Simulation summary

Within r2SCAN+U shifted to the HSE06 gap, laihunite (Fe$_3$Si$_2$O$_8$) is found to have a n(0) of 1.96, a high-frequency dielectric constant of 3.86, a RI at 589 nm of 2.03, a zero-frequency electronic birefringence Δn(0) of 0.031, a 589 nm birefringence of 0.030 and an E$_{onset}$ (direct absorption, α = 1/μm) of 1.97 eV.
Within HSE06, Rb3Ag2CrCl9 [P-3m1] is found to have a theoretical band gap E$_g$ of 0.00 eV.
LaIr2In5 [Immm] was studied in r2SCAN, where its principal EFG component V$_{zz}$ at the La site equals 19.0 ×10²¹ V/m², its EFG asymmetry parameter η at the La site equals 0.37, its magnitude of the La quadrupole coupling constant equals 94.8 MHz and its frequency of the uppermost La NQR line equals 20.0 MHz.
C$_{14}$H$_{19}$CrNO$_2$S$_2$ [P-1, no. 2] was studied in r2SCAN+rVV10, where its ΔE(VB1–VB2) equals 0.01 eV.
Within r2SCAN+rVV10, C$_{12}$H$_{24}$MnN$_6$O$_8$ [P-1, no. 2] is found to have a theoretical band gap E$_g$ of 1.31 eV.
TbB$_{12}$ [Fm-3m, no. 225] was studied in r2SCAN, where its intensity reflection coefficient at 450 nm equals 36 %, its intensity reflection coefficient at 550 nm equals 33 %, its intensity reflection coefficient at 633 nm equals 29 % and its intensity reflection coefficient at 650 nm equals 27 %.
Sb-121 Mossbauer data on Rb$_3$SbSe$_4$ [Pnma, no. 62] was studied in r2SCAN+rVV10, where its Sb Mössbauer shift δ (w.r.t. InSb) equals 1.77 mm/s, its Sb Mössbauer quadrupole coupling constant e²qQ equals 1.53 mm/s, its principal EFG component V$_{zz}$ at the Sb site equals -3.50 ×10²¹ V/m² and its EFG asymmetry parameter η at the Sb site equals 0.87.
rhombohedral CsZn2ScBr8 [R-3] was studied in r2SCAN+rVV10, where its average net Bader charge per Cs atom equals 0.87 e, its average net Bader charge per Zn atom equals 1.03 e, its average net Bader charge per Sc atom equals 1.93 e and its average net Bader charge per Br atom equals -0.61 e.
Ag$_2$In$_2$GeO$_6$ [C2/m, no. 12] was studied in r2SCAN, where its electron effective mass along a direction 4° from [101] equals 0.35 m0, its b-axis electron effective mass equals 0.39 m0 and its electron effective mass along a direction 4° from [10−1] equals 0.46 m0.
Within HSE06, ZnCl$_2$ [P4$_2$/nmc, no. 137] is found to have a theoretical band gap E$_g$ of 5.40 eV.
SrYGa$_4$ [I-4m2, no. 119] was studied in r2SCAN, where its average Bader volume of Sr equals 18.9 Å3, its average Bader volume of Y equals 18.1 Å3 and its average Bader volume of Ga equals 24.9 Å3.
ordered Ba$_{0.5}$Ca$_{0.5}$Au [P4/mmm, no. 123] was studied in r2SCAN, where its reflection dip wavelength λ$_{dip}$ equals 500 nm and its reflectance at the dip equals 23 %.